Calculated properties

LuZn12 (space group I4/mmm), r2SCAN structure / HSE06 hybrid DFT / product ρλ of resistivity and mean free path (constant mean free path, along a): 20.0 ×10⁻¹⁶ Ω m² / product ρλ of resistivity and mean free path (constant mean free path, along c): 10.9 ×10⁻¹⁶ Ω m² / product ρλ of resistivity and mean free path (constant mean free path, from the conductivity's mean over directions): 15.6 ×10⁻¹⁶ Ω m²
Co6Ge6Mg (space group P6/mmm, No. 191), r2SCAN structure / r2SCAN+SOC / product ρλ of resistivity and mean free path (constant mean free path, along a): 55.8 ×10⁻¹⁶ Ω m² / product ρλ of resistivity and mean free path (constant mean free path, along c): 6.89 ×10⁻¹⁶ Ω m² / product ρλ of resistivity and mean free path (constant mean free path, from the conductivity's mean over directions): 16.6 ×10⁻¹⁶ Ω m²
Rh2Si2Y (space group I4/mmm, No. 139) / DFT (PBEsol) (remark: not checked against measurements) / product ρλ of resistivity and mean free path (constant mean free path, along a): 19.0 ×10⁻¹⁶ Ω m² / product ρλ of resistivity and mean free path (constant mean free path, along c): 10.9 ×10⁻¹⁶ Ω m² / product ρλ of resistivity and mean free path (constant mean free path, averaged over directions): 15.2 ×10⁻¹⁶ Ω m²
P-AlCTi3, r2SCAN structure / LAK (remark: the lattice has imaginary phonons at 295 K in one or more functionals) / product ρλ of resistivity and mean free path (constant mean free path): 16.5 ×10⁻¹⁶ Ω m²
B4FeSc (space group Pbam, No. 55), r2SCAN structure, axes c < a < b / HSE06 hybrid DFT / product ρλ of resistivity and mean free path (constant mean free path, along a): 71.2 ×10⁻¹⁶ Ω m² / product ρλ of resistivity and mean free path (constant mean free path, along b): 61.7 ×10⁻¹⁶ Ω m² / product ρλ of resistivity and mean free path (constant mean free path, along c): 108 ×10⁻¹⁶ Ω m² / product ρλ of resistivity and mean free path (constant mean free path, from the conductivity's mean over directions): 75.9 ×10⁻¹⁶ Ω m²
γ-H3NiZr, r2SCAN structure, axes a < c < b / r2SCAN+SOC / product ρλ of resistivity and mean free path (constant mean free path, along a): 11.9 ×10⁻¹⁶ Ω m² / product ρλ of resistivity and mean free path (constant mean free path, along b): 18.1 ×10⁻¹⁶ Ω m² / product ρλ of resistivity and mean free path (constant mean free path, along c): 14.4 ×10⁻¹⁶ Ω m² / product ρλ of resistivity and mean free path (constant mean free path, from the conductivity's mean over directions): 14.4 ×10⁻¹⁶ Ω m²
ε-AuSn2, r2SCAN structure, axes a < b < c / r2SCAN meta-GGA / product ρλ of resistivity and mean free path (constant mean free path, along a): 22.9 ×10⁻¹⁶ Ω m² / product ρλ of resistivity and mean free path (constant mean free path, along b): 24.1 ×10⁻¹⁶ Ω m² / product ρλ of resistivity and mean free path (constant mean free path, along c): 34.8 ×10⁻¹⁶ Ω m² / product ρλ of resistivity and mean free path (constant mean free path, from the conductivity's mean over directions): 26.3 ×10⁻¹⁶ Ω m²
NbPRh (space group Pnma, No. 62), r2SCAN structure, axes b < a < c / DFT (PBEsol) / product ρλ of resistivity and mean free path (constant mean free path, along a): 17.6 ×10⁻¹⁶ Ω m² / product ρλ of resistivity and mean free path (constant mean free path, along b): 13.5 ×10⁻¹⁶ Ω m² / product ρλ of resistivity and mean free path (constant mean free path, along c): 18.1 ×10⁻¹⁶ Ω m² / product ρλ of resistivity and mean free path (constant mean free path, from the conductivity's mean over directions): 16.1 ×10⁻¹⁶ Ω m²